{"formula": "a-In-Zn-O (cation ratio In:Zn = 1:3)", "case": "In atom (neighbours O at 2.09, 2.12, 2.22 and 2.31 Å; H at 1.75 Å; nearest metal In at 3.13 Å; 1.75 Å from the defect) at an O vacancy holding two H (charge +2; as one H on metal and a hydroxyl; the missing O was bonded to 3 In and 1 Zn; nearest metals Zn at 1.7 Å, In at 2.0 Å, In at 2.6 Å, In at 3.0 Å and In at 3.6 Å)", "xc": "HSE06 on r2SCAN geometries", "remark": "such values missed their lab check, which had only other elements; a learned potential made the glass", "¹¹⁵In quadrupolar coupling constant C_Q [MHz]": -270, "η_Q": 0.79}
{"formula": "amorphous In-Ga oxide (In:Ga = 2:1)", "case": "In atom (bonded to 6 O at 2.10 to 2.49 Å), defect-free, quenched sample 7", "xc": "HSE06 on r2SCAN geometries", "remark": "such values missed their lab check, which had only other elements; a learned potential made the glass", "¹¹⁵In quadrupolar coupling constant C_Q [MHz]": 209}
{"formula": "In-Ga-Zn oxide (amorphous, 3:2:1 metal atomic ratio)", "case": "In atom (bonded to 5 O; 3.75 Å from the defect) at an O vacancy holding two H (charge +2; as one H on metal and a hydroxyl; the missing O was bonded to 3 In and 1 Ga; nearest metals In at 2.1 Å, In at 2.2 Å, Ga at 2.4 Å, In at 2.4 Å and Ga at 3.7 Å)", "xc": "LAK on r2SCAN geometries", "remark": "such values missed their lab check, which had only other elements; a learned potential made the glass", "¹¹⁵In quadrupolar coupling constant C_Q [MHz]": 230}
{"formula": "In-Ga-Zn oxide (amorphous, 4:1:1 metal atomic ratio)", "case": "In atom (with a share of the trapped electrons; neighbours O at 2.11, 2.18 and 2.20 Å; nearest metal In at 2.77 Å; 2.84 Å from the defect) at interstitial H (charge -1; as a hydroxyl; nearest metals Ga at 2.5 Å, Ga at 2.5 Å, In at 2.6 Å, In at 2.7 Å and In at 2.8 Å)", "xc": "HSE06 on r2SCAN geometries", "remark": "such values missed their lab check, which had only other elements; a learned potential made the glass; the structure isn't a minimum in HSE06; metals trap two of the electrons, and in HSE06 such forms are almost never as stable as charge +1", "¹¹⁵In quadrupolar coupling constant C_Q [MHz]": 307, "η_Q": 0.39}
{"formula": "amorphous In-Ga-Zn oxide (In:Ga:Zn = 5:1:6)", "case": "In atom (bonded to 6 O; 2.66 Å from the defect) at interstitial H (charge +1; as a hydroxyl; nearest metals In at 2.6 Å, In at 2.7 Å, In at 2.7 Å, Zn at 2.9 Å and Ga at 2.9 Å)", "xc": "HSE06 on r2SCAN geometries", "remark": "such values missed their lab check, which had only other elements; a learned potential made the glass; includes a lasting rearrangement of the glass", "¹¹⁵In quadrupolar coupling constant C_Q [MHz]": 298}
{"formula": "a-In-Ga-O (cation ratio In:Ga = 3:1)", "case": "In atom (with a share of the trapped electrons; neighbours O at 2.15, 2.19, 2.23, 2.25 and 2.51 Å; nearest metal Ga at 2.87 Å; 5.15 Å from the defect) at interstitial H (charge -1; as a hydroxyl; nearest metals In at 2.4 Å, In at 2.6 Å, In at 2.8 Å, In at 2.8 Å and In at 3.5 Å)", "xc": "DFT-r2SCAN", "remark": "such values missed their lab check, which had only other elements; a learned potential made the glass; it may ionize in a larger cell; metals trap two of the electrons, and in HSE06 such forms are almost never as stable as charge +1; includes a lasting rearrangement of the glass", "¹¹⁵In quadrupolar coupling constant C_Q [MHz]": -207, "η_Q": 0.86}
{"formula": "a-In-Zn-O (cation ratio In:Zn = 5:1)", "case": "In atom (bonded to 5 O; 3.39 Å from the defect) at an O vacancy (charge +2; the missing O was bonded to 3 In and 1 Zn; nearest metals Zn at 1.3 Å, In at 2.3 Å, In at 2.4 Å, In at 2.9 Å and Zn at 3.2 Å)", "xc": "LAK on r2SCAN geometries", "remark": "such values missed their lab check, which had only other elements; a learned potential made the glass; includes a lasting rearrangement of the glass", "¹¹⁵In quadrupolar coupling constant C_Q [MHz]": 153}
{"formula": "In-Ga-Zn oxide (amorphous, 10:1:1 metal atomic ratio)", "case": "In atom (neighbours O at 2.07, 2.09, 2.13, 2.16 and 2.17 Å; nearest metal Zn at 3.21 Å; 2.67 Å from the defect) at interstitial H (charge +1; as a hydroxyl; nearest metals In at 2.7 Å, In at 2.7 Å, In at 2.9 Å, Zn at 3.1 Å and In at 3.1 Å)", "xc": "LAK on r2SCAN geometries", "remark": "such values missed their lab check, which had only other elements; a learned potential made the glass; the sign means little, as η is near 1", "¹¹⁵In quadrupolar coupling constant C_Q [MHz]": -57, "η_Q": 0.95}
{"formula": "a-In-Zn-O (cation ratio In:Zn = 1:1)", "case": "In atom (bonded to 6 O; 2.86 Å from the defect) at an O vacancy with one H 2.0 Å away (charge -1; as H on metal; the missing O was bonded to 3 In and 1 Zn; the metals nearest to the vacant site are Zn at 1.5 Å, In at 2.0 Å, In at 2.3 Å, In at 2.8 Å and In at 3.0 Å)", "xc": "HSE06 on r2SCAN geometries", "remark": "such values missed their lab check, which had only other elements; a learned potential made the glass; it may ionize in a larger cell; metals trap two of the electrons, and in HSE06 such forms are almost never as stable as charge +1", "¹¹⁵In quadrupolar coupling constant C_Q [MHz]": -174}
{"formula": "amorphous In-Ga-Zn oxide (In:Ga:Zn = 2:1:2)", "case": "In atom (bonded to 5 O; 2.54 Å from the defect) at interstitial H (charge -1; as a hydroxyl; nearest metals Zn at 2.4 Å, In at 2.5 Å, Zn at 2.6 Å, Zn at 3.0 Å and In at 3.0 Å)", "xc": "DFT-r2SCAN", "remark": "such values missed their lab check, which had only other elements; a learned potential made the glass; it may ionize in a larger cell; metals trap two of the electrons, and in HSE06 such forms are almost never as stable as charge +1; includes a lasting rearrangement of the glass", "¹¹⁵In quadrupolar coupling constant C_Q [MHz]": 190, "η_Q": 0.48}
{"formula": "In-Ga-Zn oxide (amorphous, 3:1:1 metal atomic ratio)", "case": "In atom (bonded to 6 O; 3.85 Å from the defect) at interstitial H (charge -1; as H on metal; nearest metals In at 1.8 Å, In at 2.2 Å, In at 2.8 Å, Ga at 3.6 Å and In at 3.6 Å)", "xc": "LAK on r2SCAN geometries", "remark": "such values missed their lab check, which had only other elements; a learned potential made the glass; the structure isn't a minimum in HSE06; usually not the lowest form at this charge; includes a lasting rearrangement of the glass", "¹¹⁵In quadrupolar coupling constant C_Q [MHz]": 135}
{"formula": "a-In-Zn-O (cation ratio In:Zn = 2:1)", "case": "In atom (bonded to 5 O at 2.07 to 2.30 Å), defect-free quenched configuration #4", "xc": "HSE06 on r2SCAN geometries", "remark": "such values missed their lab check, which had only other elements; a learned potential made the glass", "¹¹⁵In quadrupolar coupling constant C_Q [MHz]": 105}
{"formula": "In-Ga-Zn oxide (amorphous, 1:2:1 metal atomic ratio)", "case": "In atom (bonded to 5 O; to 6 O without the defect; 3.41 Å from the defect) at an O vacancy holding one H (charge -1; as H on metal; the missing O was bonded to 1 In and 2 Ga; nearest metals Ga at 1.7 Å, Ga at 2.1 Å, Ga at 2.5 Å, In at 3.2 Å and In at 3.4 Å)", "xc": "LAK on r2SCAN geometries", "remark": "such values missed their lab check, which had only other elements; a learned potential made the glass; metals trap two of the electrons, and in HSE06 such forms are almost never as stable as charge +1; includes a lasting rearrangement of the glass", "¹¹⁵In quadrupolar coupling constant C_Q [MHz]": 250}
{"formula": "amorphous form of In2O3", "case": "In atom (bonded to 6 O; 2.48 Å from the defect) at an O vacancy holding one H (charge +1; as H on metal; the missing O was bonded to 4 In; nearest metals In at 2.0 Å, In at 2.4 Å, In at 2.5 Å, In at 2.6 Å and In at 3.4 Å)", "xc": "DFT-r2SCAN", "remark": "such values missed their lab check, which had only other elements; a learned potential made the glass", "¹¹⁵In quadrupolar coupling constant C_Q [MHz]": 322, "η_Q": 0.72}
{"formula": "amorphous In-Ga-Zn oxide (In:Ga:Zn = 2:3:1)", "case": "In atom (bonded to 6 O; 3.88 Å from the defect) at an O vacancy (charge +2; the missing O was bonded to 2 In, 1 Ga and 1 Zn; nearest metals In at 2.3 Å, Zn at 2.3 Å, In at 2.9 Å, Ga at 2.9 Å and Ga at 3.4 Å)", "xc": "HSE06 on r2SCAN geometries", "remark": "such values missed their lab check, which had only other elements; a learned potential made the glass", "¹¹⁵In quadrupolar coupling constant C_Q [MHz]": -156}
{"formula": "In-Ga-Zn oxide (amorphous, 2:1:3 metal atomic ratio)", "case": "In atom (bonded to 5 O at 2.14 to 2.26 Å), defect-free quenched configuration #4", "xc": "DFT-r2SCAN", "remark": "such values missed their lab check, which had only other elements; a learned potential made the glass", "¹¹⁵In quadrupolar coupling constant C_Q [MHz]": -251, "η_Q": 0.45}
{"formula": "amorphous In-Ga-Zn oxide (In:Ga:Zn = 1:3:6)", "case": "In atom (bonded to 4 O; 3.96 Å from the defect) at an O vacancy holding two H (charge 0; as two H on metals; the missing O was bonded to 4 Zn; nearest metals Zn at 1.8 Å, Zn at 2.1 Å, Zn at 2.4 Å, Zn at 2.8 Å and Ga at 3.4 Å)", "xc": "HSE06 on r2SCAN geometries", "remark": "such values missed their lab check, which had only other elements; a learned potential made the glass", "¹¹⁵In quadrupolar coupling constant C_Q [MHz]": -298}